Simulation summary

Compound, Symmetry, Functional, Result
HfZr3N, No. 31, r2SCAN, mass density 8.06 g/cm³; E_compound − E_competing phases 17 meV atom⁻¹; cohesive energy per atom 6.47 eV atom⁻¹; N(EF) 0.61 per eV per atom
Ag24OsP7Te32, P1, r2SCAN+rVV10, mass density 6.36 g/cm³; E_compound − E_competing phases 135 meV atom⁻¹; cohesive energy per atom 2.91 eV atom⁻¹; N(EF) 0.00 per eV per atom
HfMnCo4, No. 216, r2SCAN, mass density 10.11 g/cm³; E_compound − E_competing phases -23 meV atom⁻¹; cohesive energy per atom 5.01 eV atom⁻¹; N(EF) 1.08 per eV per atom
CrZr15O32, No. 1, r2SCAN, mass density 6.00 g/cm³; E_compound − E_competing phases 43 meV atom⁻¹; cohesive energy per atom 7.35 eV atom⁻¹
Fe7Ir, No. 187, r2SCAN, mass density 9.63 g/cm³; E_compound − E_competing phases 184 meV atom⁻¹; cohesive energy per atom 4.88 eV atom⁻¹; N(EF) 0.76 per eV per atom
PbSe3, No. 11, optB86b-vdW, mass density 6.32 g/cm³; E_compound − E_competing phases 96 meV atom⁻¹
K3BiAs6Se12, No. 147, r2SCAN, mass density 4.33 g/cm³; E_compound − E_competing phases -16 meV atom⁻¹; cohesive energy per atom 2.89 eV atom⁻¹
SrAg2SiSe4, No. 121, r2SCAN+rVV10, mass density 5.47 g/cm³; E_compound − E_competing phases 6 meV atom⁻¹; cohesive energy per atom 3.85 eV atom⁻¹